crystal; symmetry; theory; theoretical spin-orbit-corrected G0W0 minimum direct gap [eV]; smallest vertical gap minus band gap by single-shot GW including spin-orbit effects [eV]
triclinic ordered BeAl2Ge0.5Si0.5N4; P1; G0W0@r²SCAN (with r²SCAN's spin-orbit coupling added); 6.53; 0.00
PbTiO3; Pcca; G0W0@r²SCAN (with r²SCAN's spin-orbit coupling added); 4.24; 0.00
wurtzite-derived BeSiN2; -; G0W0@r²SCAN; 7.58; 0.18
rhombohedral AlGeTe; R-3m; G0W0@r²SCAN (with r²SCAN's spin-orbit coupling added); 1.32; 0.00
α-SnSe; Pnma; G0W0@r²SCAN (with r²SCAN's spin-orbit coupling added); 1.20; 0.21
monoclinic ordered Sn0.5Ge0.5Se0.5S0.5; P21/m; G0W0@r²SCAN (with r²SCAN's spin-orbit coupling added); 1.66; 0.21
rhombohedral BN; R3m; G0W0@r²SCAN; 10.10; 2.29
monoclinic ordered KTe0.5Se1.5; P21/c; G0W0@r²SCAN (with r²SCAN's spin-orbit coupling added); 3.18; 0.07
cubic MgO; Pm-3m; G0W0@r²SCAN; 6.51; 1.09
trigonal ordered CdTe0.8Se0.2; P3m1; G0W0@r²SCAN (with r²SCAN's spin-orbit coupling added); 1.10; 0.00
monoclinic AgNbO3; C2/c; G0W0@r²SCAN (with r²SCAN's spin-orbit coupling added); 3.95; 0.10
Bi2Se3; C2/m; G0W0@r²SCAN (with r²SCAN's spin-orbit coupling added); 0.93; 0.01
orthorhombic Li2HgSnTe4; Pmn21; G0W0@r²SCAN (with r²SCAN's spin-orbit coupling added); 1.48; 0.00
rhombohedral Sb2TeS2; R3m; G0W0@r²SCAN (with r²SCAN's spin-orbit coupling added); 0.52; 0.00
trigonal Mg3Be2SiON4; P3m1; G0W0@r²SCAN; 6.62; 0.33
tetragonal S4O12; P-421c; G0W0@r²SCAN; 9.70; 0.00